DFT results

According to r2SCAN, hexagonal TiP [P63/mmc] has a mean net atomic charge of Ti from Bader analysis of 1.52 e and a mean net atomic charge of P from Bader analysis of -1.52 e.
At the r2SCAN level, NbCoPt6 [C2/m] shows a mean net atomic charge of Nb from Bader analysis of 1.73 e, a mean net atomic charge of Co from Bader analysis of 0.74 e and a mean net atomic charge of Pt from Bader analysis of -0.41 e.
According to r2SCAN, gamma′-V2O5 has a mean net atomic charge of V from Bader analysis of 2.33 e and a mean net atomic charge of O from Bader analysis of -0.93 e.
At the r2SCAN level, KLiSn [I4/mmm] shows a mean net atomic charge of K from Bader analysis of 0.73 e, a mean net atomic charge of Li from Bader analysis of 0.85 e and a mean net atomic charge of Sn from Bader analysis of -1.59 e.
According to r2SCAN, SrCaH4 [Pnma] has a mean net atomic charge of Sr from Bader analysis of 1.48 e, a mean net atomic charge of Ca from Bader analysis of 1.48 e and a mean net atomic charge of H from Bader analysis of -0.74 e.
According to r2SCAN, tetragonal PtPdTaTi [P4mm] has a mean net atomic charge of Ti from Bader analysis of 1.39 e, a mean net atomic charge of Ta from Bader analysis of 0.60 e, a mean net atomic charge of Pd from Bader analysis of -0.78 e and a mean net atomic charge of Pt from Bader analysis of -1.22 e.
According to r2SCAN, hexagonal NiGdP [P63/mmc] has a mean net atomic charge of Gd from Bader analysis of 1.63 e, a mean net atomic charge of Ni from Bader analysis of -0.43 e and a mean net atomic charge of P from Bader analysis of -1.21 e.
According to r2SCAN+rVV10, trigonal LaSr2Te3 [P-3m1] has a mean net atomic charge of Sr from Bader analysis of 1.45 e, a mean net atomic charge of La from Bader analysis of 1.57 e and a mean net atomic charge of Te from Bader analysis of -1.49 e.
At the r2SCAN+rVV10 level, monoclinic Ga2MgBr8 [C2/m] shows a mean net atomic charge of Mg from Bader analysis of 1.71 e, a mean net atomic charge of Ga from Bader analysis of 1.40 e and a mean net atomic charge of Br from Bader analysis of -0.56 e.
According to r2SCAN+rVV10, C8H17N3O4 [P21] has a mean net atomic charge of C from Bader analysis of 0.63 e, a mean net atomic charge of H from Bader analysis of 0.17 e, a mean net atomic charge of O from Bader analysis of -1.23 e and a mean net atomic charge of N from Bader analysis of -0.99 e.
According to r2SCAN, monoclinic Co5FrSe8 [C2/m] has a mean net atomic charge of Fr from Bader analysis of 0.80 e, a mean net atomic charge of Co from Bader analysis of 0.60 e and a mean net atomic charge of Se from Bader analysis of -0.47 e.
At the r2SCAN level, trigonal ScBa3Te2O9 [P-3m1] shows a mean net atomic charge of Ba from Bader analysis of 1.60 e, a mean net atomic charge of Sc from Bader analysis of 2.08 e, a mean net atomic charge of Te from Bader analysis of 2.53 e and a mean net atomic charge of O from Bader analysis of -1.33 e.
At the r2SCAN level, tetragonal InTiPd2 [P4/mmm] shows a mean net atomic charge of Pd from Bader analysis of -0.97 e, a mean net atomic charge of Ti from Bader analysis of 1.54 e and a mean net atomic charge of In from Bader analysis of 0.39 e.
At the r2SCAN level, tetragonal Pt2Rh5Mn [I4/mmm] shows a mean net atomic charge of Mn from Bader analysis of 0.92 e, a mean net atomic charge of Rh from Bader analysis of -0.10 e and a mean net atomic charge of Pt from Bader analysis of -0.21 e.
At the r2SCAN level, monoclinic Os2HgF11 [C2/m] shows a mean net atomic charge of Hg from Bader analysis of 0.93 e, a mean net atomic charge of Os from Bader analysis of 2.74 e and a mean net atomic charge of F from Bader analysis of -0.58 e.
At the r2SCAN+rVV10 level, orthorhombic MoPdRb2S4 [Fddd] shows a mean net atomic charge of Rb from Bader analysis of 0.84 e, a mean net atomic charge of Pd from Bader analysis of 0.07 e, a mean net atomic charge of Mo from Bader analysis of 1.48 e and a mean net atomic charge of S from Bader analysis of -0.80 e.